Simulation summary

When a sheet of ordered Sn₀.₅Ge₀.₅S₂ in P2/m (2 layers) is calculated with PBE0@PBE, the calculated band gap is 2.33 eV.

When Te substituting for Sb (next to 1 Ga and 3 In) in InGa3AlSb5 in Cm (1 in 15) is calculated with PBE (remark: doubtful), the substitution energy is -0.16 eV.